Calculated properties

otherwise adsorbate-free Ge(111)-2×2 with adatoms, reaction CH3* + H* → CH4(g) (recombinative desorption) at an adatom and the nearest rest atom (Ge-CH3 and Sn-H), surface cell area 1.66 nm² by RPBE//r²SCAN+rVV10 (remark: not checked against measurements) => reaction energy with products at infinite separation -0.66 eV, reaction energy to the adsorbed products, before desorption -0.65 eV, product desorption energy -0.01 eV
gas-phase conversion of Sn(CH3O)Cl3 to Sn(CH3O)2Cl2 via protonolysis by CH3OH with release of HCl by ωB97X-D3(BJ) => length of the reacting Sn–Cl bond in the first reactant 2.27 angstrom, Mayer bond order (MBO) of the reactive Sn–Cl bond in the first reactant 1.05, first reactant's Hirshfeld charge on tin 0.62 e, d(H–O) of the reacting bond in the second reactant 0.96 angstrom, MBO of the reacting H–O bond in reactant 2 0.98